DFT results

When monoclinic Sr₂Au₄ZnAgAl₄ [C2/m, no. 12] is calculated with PET-OMat-S (machine-learned potential), the atomic volume is 21.4 Å³/atom. We ran r2SCAN meta-GGA on inverse Heusler Fe₂CoGe and found that its atomic volume is 11.5 Å³/atom. When orthorhombic SrScAgTe₃ [Cmcm, no. 63] is calculated with MS0, the atomic volume is 29.3 Å³/atom. When monoclinic Ca₂HfZrSbP₃ [Pm, no. 6] (at 2 GPa) is calculated with DFT (PBEsol), the atomic volume is 21.4 Å³/atom.